r2SCAN predicts that the O-site F dopant in a-InGaZnO$_{4}$ (at an O site originally bonded to Ga at 1.92 Å, Zn at 1.94 Å, Zn at 1.99 Å, Zn at 2.06 Å) (remark: a learned potential made the glass; not checked against measurements; one site in one model; in a larger cell the conduction band may take its electrons) has a transition level ε(-/+) measured down from the CBM of -0.92 eV.
optB88-vdW//rev-vdW-DF2 gives C$_{6}$H$_{6}$(ads) on tetragonal WSi$_{2}$(112), Si termination (1.66 nm² cell) (remark: not checked against measurements; at best metastable in rev-vdW-DF2; a forced packing, past saturation) an integral adsorption energy per adsorbate at 4.8 nm⁻² (negative if bound) of 0.86 eV.
LAK on r2SCAN geometries gives an O atom (bonded to 3 Zn at 1.89 to 1.92 Å) in amorphous In-Zn-O with In:Zn = 1:3 (defect-free, quenched sample 1) (remark: such values missed their lab check; a learned potential made the glass) an electric quadrupole coupling constant C_Q of the O-17 nucleus of 3.55 MHz.
optB88-vdW//rev-vdW-DF2 gives the (101) surface of Rh2Si (Pnma) (outer planes as cut: Rh/Rh/Rh/Si at depths of 0.0/0.2/0.4/0.7 Å, number 1 by rising energy of 2 such terminations, which differ deeper down, axes: 5.5 × 3.9 × 7.4 Å) (remark: not checked against measurements) a work function φ of 4.87 eV.
PW6B95-D3(BJ)//ωB97X-D3(BJ) gives the gas-phase oxidative addition CoCp(CO) + NH3 → CoH(NH2)Cp(CO) (remark: the same calculation in ωB97M-V missed its lab check on transition metals' reaction enthalpies) a ΔH$_{rxn}$ at 298 K of 80.5 kJ mol⁻¹.
r2SCAN-D4//ωB97X-D3(BJ) predicts that gaseous TaH2 (name: tantalum dihydride) (remark: not checked against measurements; a ground state's spin is unsure; not a one-electron transition, so may not be a spectrum's first strong band) has a VEA of 0.84 eV and a vertical detachment energy (VDE) of the anion of 0.82 eV.
r2SCAN-D4//ωB97X-D3(BJ) predicts that the gas-phase dissociative electron attachment e⁻ + GeH3(tBu) → GeH2(tBu)⁻ + H (remark: not checked against measurements) has a reaction threshold energy from thermochemistry at 0 K of 1.94 eV.
B3LYP-D4/C-PCM with 12 explicit outer waters predicts that the [In(C$_{2}$H$_{7}$NO)(OH)(H$_{2}$O)$_{3}$]²⁺ complex in water (octahedral, singlet, ligand bound by 1 alcohol OH and 1 amine N, protonated at coordinated alcohol O; ligand, in any protonation state: ethanolamine) (remark: a species may have a lower form) has an avg. d(In–N_amine) of 2.240 Å, a mean bond length from In to the ligand's alcohol OH of 2.267 Å, a mean bond length ⟨In–OH⟩ of 2.103 Å, a mean In–O(H2O) bond length of 2.237 Å, a number of hydrogen bonds donated to outer-sphere water molecules of 10 and a number of solute–outer water hydrogen bonds with the solute as acceptor of 4.
transition-state theory on HSE06-D3(BJ)//r2SCAN+rVV10 predicts that the reaction Ru(tmm)(CO)3 → Ru(tmm)(CO)2* + CO (Ru(tmm)(CO)3 = tricarbonyl(trimethylenemethane)ruthenium) at a full inhibitor layer of 2,2,6,6-tetramethyl-3,5-heptanedione (enol) (bound by Hthd + OH* → C11H19O2* + H2O; 1.4 per nm²) on amorphous SiO$_{2}$ with 4.1 OH/nm² (1.45 nm² cell, gas at 10 Pa) (remark: not checked against measurements; an unconfirmed saddle; one patch of a glass that a learned potential made; the reference layer relaxed to a lower form; the separated products may be too high; the slab has a lower form; with estimated vibrations) has a log10 of the site-normalized net reaction rate in s⁻¹ at 150 °C, with competing channels neglected of -22.9, a log10 of the site-normalized net reaction rate in s⁻¹ at 250 °C, with competing channels neglected of -18.9 and a log10 of the site-normalized net reaction rate in s⁻¹ at 350 °C, with competing channels neglected of -16.1.
r2SCAN on r2SCAN+rVV10 geometries gives a Cl atom (in BCl2; bonded to B, and to Ru of the surface; one of 2 alike) of reacted BCl3 (split into BCl2 (on Ru) and Cl (on Ru)) on clean Ru(0001) surface (coverage 0.99 per nm²) (remark: other products may be lower) an initial-state Bader charge of Cl (no core hole) of -0.62 e, a Bader charge on core-ionised Cl, counting the hole's positive charge of -0.07 e and a Bader electrons gained by the adsorbate upon core-hole creation (overestimates the charge transfer) of 0.70.
r2SCAN+rVV10 gives HfCl4 adsorbed on a full inhibitor layer of acetic acid (bound by AcOH + OH* → C2H3O2* + H2O; 5.6 per nm²), less one molecule per cell, on Cu$_{2}$O(100) model of the Cu native oxide, with 5.6 bridging OH sites per nm² (1.43 nm² cell) (remark: not checked against measurements; includes a rearrangement of the surface) a non-dissociative adsorption energy (negative if bound) of -1.87 eV.
HSE06 predicts that Ga$_{i}$ in β-gallium(III) oxide (C2/m, no. 12) (net spin 0 μB at charge +3 and 1 μB at charge +2) (remark: one charge is never the lowest (negative U)) has a ΔQ (+3/+2) of 3.01 amu^½ Å and a maximum ionic displacement between the +3 and +2 charge states of 0.20 Å.